According to r2SCAN, N on P's site next to Si on In's site in zinc-blende InP (F-43m) (charge +1, C3v symmetry) has a length of the N–Si bond at the defect center in a supercell of 64 lattice sites with single-k-point sampling of 1.793 angstrom and a total magnetic moment (spin contribution) of 0 Bohr magnetons.